Q: What does DFT (PBE) give for monoclinic PtNi3 (C2/m, no. 12) (+1% uniaxial strain along [010])?
A: The density of states within about 0.2 eV of the Fermi energy is 1.633 states/eV per atom, the spin polarisation near the Fermi level is -68.81 %, the largest single-site spin moment (m_max) is 0.700 μ_B, the strain energy is 0.681 meV atom⁻¹ and the uniaxial stress (+ tensile, − compressive) is 1.849 GPa.

Task: estimate the SCAN result for trigonal MoRu2Ir2Al4 (P3m1, no. 156) (+1.5% uniaxial strain along [0001]).
Answer: density of states within about 0.2 eV of the Fermi energy 0.671 states/eV per atom, strain energy 1.489 meV atom⁻¹ and uniaxial stress (+ tensile, − compressive) 1.966 GPa

Task: estimate the DFT (PBEsol) result for rhombohedral Co3NiGeSi3 (R3, no. 146) (+2.25% shear strain between [11-20] and [1-100]).
Answer: density of states within about 0.2 eV of the Fermi energy 0.392 states/eV per atom, strain energy 1.919 meV atom⁻¹ and shear stress component 2.470 GPa

Task: estimate the DFT (PBEsol) result for rhombohedral Pb2NI (R-3m, no. 166).
Answer: density of states within about 0.2 eV of the Fermi energy 0.152 states/eV per atom and average electron speed at the Fermi level 4.764 10⁵ m/s

Q: What does RPBE give for orthorhombic W2IrNi (Pmmm, no. 47)?
A: The density of states within about 0.2 eV of the Fermi energy is 0.724 states/eV per atom and the average electron speed at the Fermi level is 3.789 10⁵ m/s.

Q: What does AM05 give for cubic Ag3Fe (Fm-3m, no. 225)?
A: The density of states within about 0.2 eV of the Fermi energy is 0.752 states/eV per atom, the average electron speed at the Fermi level is 3.768 10⁵ m/s, the spin polarisation near the Fermi level is -62.34 % and the largest single-site spin moment (m_max) is 3.009 μ_B.

Task: estimate the r2SCAN meta-GGA result for cubic SrHg (Pm-3m, no. 221).
Answer: density of states within about 0.2 eV of the Fermi energy 0.622 states/eV per atom, average electron speed at the Fermi level 6.775 10⁵ m/s, G_H 17.40 GPa, VRH-averaged elastic modulus E 44.24 GPa, single-crystal elastic constant C11 51.00 GPa and single-crystal elastic constant C12 22.90 GPa

Task: estimate the revTPSS result for cubic Ti6IrAg (Pm-3, no. 200).
Answer: density of states within about 0.2 eV of the Fermi energy 1.286 states/eV per atom

Q: What does DFT (PBEsol) give for orthorhombic CrTaSe4 (Cmmm, no. 65)?
A: The density of states within about 0.2 eV of the Fermi energy is 0.429 states/eV per atom, the spin polarisation near the Fermi level is 55.40 % and the largest single-site spin moment (m_max) is 2.567 μ_B.

Q: What does DFT (PBEsol) give for PtCu3 (P4/mmm)?
A: The density of states within about 0.2 eV of the Fermi energy is 0.339 states/eV per atom and the average electron speed at the Fermi level is 8.040 10⁵ m/s.

Task: estimate the r2SCAN meta-GGA result for hexagonal TaMoSe4 (P-6m2, no. 187) (+3% biaxial strain in the (0001) plane, other dimensions held).
Answer: density of states within about 0.2 eV of the Fermi energy 0.415 states/eV per atom

Task: estimate the SCAN result for face-centered cubic K.
Answer: density of states within about 0.2 eV of the Fermi energy 0.730 states/eV per atom and average electron speed at the Fermi level 8.552 10⁵ m/s

Task: estimate the DFT (PBEsol) result for tetragonal ScTaPd6 (P4/mmm, no. 123) (-3% uniaxial strain along [110]) (remark: doubtful).
Answer: density of states within about 0.2 eV of the Fermi energy 0.225 states/eV per atom

Q: What does DFT (PBE) give for TiLaO3 (R-3)?
A: The density of states within about 0.2 eV of the Fermi energy is 0.418 states/eV per atom, the spin polarisation near the Fermi level is 97.59 % and the largest single-site spin moment (m_max) is 0.600 μ_B.
Experimentally, TiLaO3 (orthorhombic, Pnma) has an ordered moment of 0.46 μB (for Ti).

Task: estimate the DFT (PBE) result for trigonal Ta2B (P-3m1, no. 164).
Answer: density of states within about 0.2 eV of the Fermi energy 0.739 states/eV per atom and average electron speed at the Fermi level 3.901 10⁵ m/s

Q: What does revPBE give for trigonal CdGeNBi (P3m1, no. 156) (at 2 GPa)?
A: The density of states within about 0.2 eV of the Fermi energy is 0.163 states/eV per atom.